When NiPd5 in P-3m1 is calculated with r2SCAN, the formation enthalpy is -0.01 eV per atom.
We ran r2SCAN on B8 La1 Y1 in P4₂/mnm and found that its D_calc is 4.88 g cm⁻³, its energy above the convex hull of competing phases is 10 meV per atom, its crystal binding energy relative to isolated atoms is 6.39 eV per atom and its electronic DOS g(E_F) is 0.10 per eV per atom.
We ran BEEF-vdW against the same mixture relaxed again on In1 Sb2 Tb1 in P2₁/m (compare: mixture) and found that its BEEF-vdW decomposition energy ΔE_d (compound minus competing-phase mixture) is 77 meV per atom.
We ran r2SCAN+U on spinel MnFe2O4 in Fd-3m and found that its maximum atomic magnetic moment μ_max is 3.99 μB, its J_s is 0.75 T and its energy advantage of parallel spin alignment over the best alternative arrangement is -170 meV per magnetic atom. In the lab, it shows an ordered moment of 4.6 μB (spinel, for Mn, 4.2 K, tetrahedral A site, neutron diffraction) and a saturation magnetisation of 0.5 T (spinel, saturation).